{"compound": "CuBe4", "space_group": "P21/m", "method": "r2SCAN", "magnetic moment per atom [Bohr magnetons per atom]": 0.00}
{"compound": "Pa3O8", "space_group": "P-62m", "method": "r2SCAN", "remark": "the magnetic order is undecided", "magnetic moment per atom [Bohr magnetons per atom]": 0.00}
{"compound": "Tc4GeSi", "space_group": "P4/mmm", "method": "PBEsol", "magnetic moment per atom [Bohr magnetons per atom]": 0.00}
{"compound": "Cs5TlSc2(BO3)4", "space_group": "P-3m1", "method": "r2SCAN", "magnetic moment per atom [Bohr magnetons per atom]": 0.00}
{"compound": "TiW3C3", "space_group": "Pm-3m", "method": "r2SCAN", "magnetic moment per atom [Bohr magnetons per atom]": 0.00}
{"compound": "Y4Rh3", "space_group": "I-43d", "method": "r2SCAN", "magnetic moment per atom [Bohr magnetons per atom]": 0.00}
{"compound": "BeIrSbTe2", "space_group": "Pca21", "method": "r2SCAN+rVV10", "magnetic moment per atom [Bohr magnetons per atom]": 0.00}
{"compound": "La3Pb", "space_group": "Pm-3m", "method": "r2SCAN+rVV10", "remark": "the magnetic order is undecided", "magnetic moment per atom [Bohr magnetons per atom]": 0.22}
{"compound": "TaAu3", "space_group": "I4/mmm", "method": "r2SCAN+rVV10", "magnetic moment per atom [Bohr magnetons per atom]": 0.00}
{"compound": "Ca6CBi2", "space_group": "P-3m1", "method": "r2SCAN", "magnetic moment per atom [Bohr magnetons per atom]": 0.00}
{"compound": "K2NaAlBi2", "space_group": "Ibam", "method": "r2SCAN+rVV10", "magnetic moment per atom [Bohr magnetons per atom]": 0.00}
{"compound": "LuAg3Te3", "space_group": "R-3", "method": "r2SCAN+rVV10", "magnetic moment per atom [Bohr magnetons per atom]": 0.00}
{"compound": "Nb3Si2", "space_group": "P4/mbm", "method": "r2SCAN", "magnetic moment per atom [Bohr magnetons per atom]": 0.00}
{"compound": "Ga2GeSe", "space_group": "Pna21", "method": "HSE06", "magnetic moment per atom [Bohr magnetons per atom]": 0.00}
{"compound": "CoSbS", "space_group": "Pca21", "method": "r2SCAN+rVV10", "magnetic moment per atom [Bohr magnetons per atom]": 0.00}
{"compound": "GeSiB2As4O13", "space_group": "P1", "method": "HSE06", "magnetic moment per atom [Bohr magnetons per atom]": 0.00}